First-principles data

formula, space group, functional, density [g/cm³], energy above competing phases [meV/atom], cohesive energy [eV/atom]
orthorhombic Cs3NaPb4, Cmcm, DFT-r2SCAN, 5.72, -17, 2.20